When a neutral vacant lead site (site 6 of 7) in Pb7S3SeTe3 [Cm, #8] (42-atom cell, from the pure elements) is calculated with MACE-MPA-0 (machine-learned potential), the formation energy is 1.26 eV. We ran SCAN+rVV10 on a neutral Al vacancy (14-fold site) in ScFe4Al8 [I4/mmm] (26-atom cell, from the pure elements) (remark: doubtful: it includes the strain energy of another functional's geometry) and found that its formation energy is 2.61 eV.